First-principles data

| Formula | Space group | System | Functional | Remark | Top optical phonon [cm-1] |
|---|---|---|---|---|---|
| FeTe | No. 225 | - | AM05 | not the ground state; without LO-TO splitting | 149 |
| ordered Sn$_{0.25}$Ge$_{0.625}$Si$_{0.125}$ | No. 156 | - | DFT-HSE06 | without LO-TO splitting | 387 |
| Pd$_{3}$Zn | No. 221 | (001) biaxial strain, ε$_{∥}$ = +1.5%, ε$_{⊥}$ = 0 | DFT-PBEsol | without LO-TO splitting | 215 |
| NiO$_{3}$Si | No. 148 | - | DFT-PBEsol | without LO-TO splitting | 752 |